Hf3NbC2N2 [P4mm]
functional: PBEsol
bulk modulus B$_{0}$: 274 GPa

Ba$_{2}$Ca$_{2}$Ag$_{3}$AuBi$_{4}$ [Cm]
functional: PET-OMat-S (machine-learned potential)
bulk modulus B$_{0}$: 35 GPa